* a-Si23Zn8.1Al5.9O63: r2SCAN+rVV10 (remark: a learned potential made the glass) density ρ 2.863 g cm⁻³, modulus of elasticity in tension 72.6 GPa, average cation coordination number 4.03, average bond length 1.725 Å, E_form -2.76 eV/atom
* amorphous germanium-arsenic-antimony-tellurium (14 at.% Ge, 36 at.% As, 20 at.% Sb and 30 at.% Te): r2SCAN with HSE06's shift (remark: a learned potential made the glass) refractive index at 1550 nm 4.769